Q: What does r²SCAN+rVV10 give for Hg32Be6GeTcSe40 in P-4?
A: The formation energy is -0.29 eV per atom.

Task: estimate the r²SCAN+rVV10 result for FSbTh in P-6m2.
Answer: formation energy -2.48 eV per atom